Computed values

formula	space group	system	functional	remark	result
AlB3N4	P-4m2	+3% uniaxial strain along [110]	WC	-	energy relative to the unstrained cell 9.051 meV/atom; uniaxial stress, positive in tension 14.34 GPa
Mg2PtSn	P4/mmm, no. 123	-	r²SCAN	-	formation energy -0.51 eV per atom
zinc-blende HgSe	F-43m	+2% biaxial strain in the (110) plane	BEEF-vdW	-	lowest optical phonon at the zone centre (negative if imaginary) 94.89 cm⁻¹
Cd2MgSTe2	P3m1, no. 156	-	r²SCAN	-	lowest optical phonon at the zone centre (negative if imaginary) 30.50 cm⁻¹; mean lattice thermal conductivity at 300 K 5.263 W/(m K); lattice thermal conductivity across the c axis at 300 K 5.386 W/(m K); lattice thermal conductivity along the c axis at 300 K 5.017 W/(m K); mean lattice thermal conductivity at 300 K with a single isotope of each element 5.378 W/(m K)
TaWIr6	P-6m2, no. 187	-	r²SCAN	-	resistivity at 300 K 14.6 μΩ cm
Ti2WSi6	C222, no. 21	-	GGA-PBEsol	-	density of states within about 0.2 eV of the Fermi level 0.274 states/eV per atom
Li2SnO3 (lithium stannate)	Cmmm, no. 65	-	GGA-PBEsol	-	mean electronic relative permittivity 3.720; long-wavelength refractive index (mean over directions) 1.929
TaCuGa2	P4/mmm, no. 123	-	r²SCAN	-	lattice constant a 3.926 Å; lattice constant c 3.778 Å; density 10.95 g/cm³; mean distance to the nearest neighbour 2.724 Å
ZrCuIn5	P4/mmm, no. 123	-	PET-MAD-S 1.6 (machine-learned potential)	-	lowest optical phonon at the zone centre (negative if imaginary) 63.80 cm⁻¹
YAl2 (yttrium dialuminide)	P6/mmm, no. 191	-	GGA-PBEsol	without LO-TO splitting	highest zone-center phonon frequency 366 cm⁻¹
Ti4CP2N	P-3m1, no. 164	-	r²SCAN+SOC	-	volume 12.4 Å³ per atom
Be2RuH6	Fm-3m, no. 225	-	r²SCAN	doubtful	mean electron effective mass 0.73 electron masses